Sc3PtGa2Al3 [P-62m, No. 189] by MACE-MPA-0 (machine-learned potential) → average volume per atom 17.9 Å³/atom
CsKLiAlH6 [F-43m, No. 216] by AM05 → speed of sound (shear waves, polycrystal) 2.536 km s⁻¹, Debye temperature from elastic constants 352.6 K
Rb2Co2NiS4 [Fmmm, No. 69], Fe at the Ni position, 1 in every 4 substituted by r2SCAN → calculated maximum gap around the Fermi energy 0.556 eV, calculated energy of the lowest unoccupied state relative to the highest occupied state 0.556 eV
(010) Sc2HfPd3Ge3 surface [Amm2, No. 38], 5.8 Å thick by r²SCAN+D3(BJ) → work function φ 3.54 eV
CuAl2AsSe2 [I-4m2], (100) surface, 7.9 Å film by PBEsol → surface energy per unit area 0.59 J/m2
CsNaPtAs2 [Cmcm, No. 63] by PBEsol → speed of sound (shear waves, polycrystal) 1.554 km s⁻¹, Debye temperature from elastic constants 172.2 K
NbSnPtS6 [P3m1, No. 156], Ta at the Pt position, 1 in every 4 substituted by HSE06 (remark: doubtful: it includes the strain energy of another functional's geometry) → substitution energy -1.03 eV
Ag2CuAl4 [R3m] by PBEsol → average DOS within approximately ±0.4 eV of the Fermi level 0.340 states/eV per atom
CaPt2Ga2 [P4/nmm, No. 129], neutral Ga antisite on the Ca site, 30 atoms per supercell by r²SCAN+SOC → average DOS within approximately ±0.4 eV of the Fermi level 0.363 states/eV per atom
Hf2TiGa2 [P4/mbm, No. 127], Pb at the Ga position, 1 in every 12 substituted by PBEsol → substitution energy 1.33 eV
Mg5In6Al [Immm], neutral Mg-on-In antisite (next to 1 Al, 4 In and 7 Mg), 36-atom cell by PBEsol → average DOS within approximately ±0.4 eV of the Fermi level 0.402 states/eV per atom
(100) PdCu5 surface [Cmmm, No. 65], 3.7 Å thick by HSE06 (remark: doubtful: it includes the strain energy of another functional's geometry) → surface energy per unit area 1.45 J/m2
NbIrNi4 [F-43m, No. 216], neutral Ir antisite on the Nb site, 24 atoms per supercell by PBEsol → average DOS within approximately ±0.4 eV of the Fermi level 1.218 states/eV per atom, spin polarisation of the electronic states near the Fermi level -13.02 %, cell spin magnetic moment 5.853 μ_B, highest spin moment of any atom 0.386 μ_B
Hf4ZrRh [P4/mmm, No. 123] by PET-OMat-S (machine-learned potential) → Hill shear modulus 44.16 GPa, Young's modulus (Voigt–Reuss–Hill average) 116.5 GPa, second-order elastic constant C11 172.1 GPa, second-order elastic constant C12 74.72 GPa, second-order elastic constant C13 87.71 GPa, second-order elastic constant C33 129.5 GPa
ZrAu2Al [Fm-3m, No. 225] by r²SCAN+SOC → heat of formation -0.61 eV/atom
CrZn4, (110) film, about 13 Å thick ({210} on the underlying cubic axes), with Ag for the outermost Zn by HSE06 → average DOS within approximately ±0.2 eV of the Fermi level 0.253 states/eV per atom, spin polarisation of the electronic states near the Fermi level -19.33 %